DFT results

r2SCAN predicts that neutral antisite Pt on the Ca sublattice in CaPt2Ga2 (P4/nmm) (30-site supercell) has an average outward movement of the atoms coordinating the defect site of -0.032 Å and a max. displacement of host atoms of 0.134 Å.
r2SCAN gives neutral antisite In on the La sublattice in LaInO (P4/nmm) (24-site supercell) an average outward movement of the atoms coordinating the defect site of -0.048 Å and a max. displacement of host atoms of 0.585 Å.
r2SCAN gives a neutral Ti vacancy (site 3 of 4) in Ti8Ru3Pd (P4/mmm) (48-site supercell) an average outward movement of the atoms coordinating the defect site of -0.010 Å and a max. displacement of host atoms of 0.112 Å.
r2SCAN predicts that neutral antisite Ga on the Rh sublattice in Mg2RhGa (P63/mmc) (32-site supercell) has an average outward movement of the atoms coordinating the defect site of 0.067 Å and a max. displacement of host atoms of 0.075 Å.
r2SCAN gives a neutral Sb vacancy (site 2 of 2) in La8Sb5Te (I-4) (28-site supercell) an average outward movement of the atoms coordinating the defect site of 0.030 Å and a max. displacement of host atoms of 0.082 Å.
r2SCAN predicts that a neutral Sr vacancy (site 1 of 2) in Sr3TaTi2O9 (P-3m1) (30-site supercell) has an average outward movement of the atoms coordinating the defect site of 0.043 Å and a max. displacement of host atoms of 0.108 Å.
PBEsol predicts that a neutral Mg vacancy in EuMg2Sb2 (P-3m1) (30-site supercell) has an average outward movement of the atoms coordinating the defect site of 0.043 Å and a max. displacement of host atoms of 0.176 Å.
r2SCAN predicts that a neutral Se vacancy (site 1 of 2) in Pb8Se3Te5 (P-4m2) (32-site supercell) has an average outward movement of the atoms coordinating the defect site of -0.014 Å and a max. displacement of host atoms of 0.107 Å.
r2SCAN gives a neutral Rh vacancy (4-fold site) in YRh6Si4 (P-6m2) (33-site supercell) an average outward movement of the atoms coordinating the defect site of 0.021 Å and a max. displacement of host atoms of 0.110 Å.
r2SCAN predicts that neutral antisite Sb on the P sublattice (site 4 of 6) in Ga3Al4P6Sb (R3m) (42-site supercell) has an average outward movement of the atoms coordinating the defect site of 0.188 Å and a max. displacement of host atoms of 0.193 Å.
r2SCAN gives a neutral Mn vacancy (site 3 of 4) in Nb3WMn8 (P3m1) (36-site supercell) an average outward movement of the atoms coordinating the defect site of -0.074 Å and a max. displacement of host atoms of 0.088 Å.
r2SCAN gives neutral antisite Ga on the Pd sublattice in MgPdGa (P-6m2) (36-site supercell) an average outward movement of the atoms coordinating the defect site of 0.018 Å and a max. displacement of host atoms of 0.113 Å.